Computed values

When interstitial H near the interface of amorphous HfO2 on amorphous InGa3Zn2O8 (6.3 Å into the amorphous InGa3Zn2O8 from interface 1, bonded to 1 O at charge +1, bonded to 1 Ga + 1 Zn at charge -1) is calculated with TASK (remark: one site in one model; shallow levels aren't counted; includes a wider rearrangement of the stack), the stable charge state across the a-InGa₃Zn₂O₈ band gap is 1 e.
We ran r2SCAN meta-GGA on Sn_Ga defect near the interface between amorphous Al₂O₃ and the amorphous InGa₃Zn₂O₈ beneath it (2.2 Å into the amorphous InGa3Zn2O8 from interface 1) (remark: one site in one model; shallow levels aren't counted) and found that its stable charge state across the a-InGa₃Zn₂O₈ band gap is 1 e.